Simulation summary

Calculations on O bound to a monovacancy in Ti in P63/mmc, no. 194 (nearest neighbors of O: 5 Ti) with r2SCAN yield a shortest O-Ti distance of 2.03 Å, a distance of O from the nearest ideal Ti site (an occupied one) of 2.00 Å and a distance of O from the nearest vacated Ti site of 2.1 Å.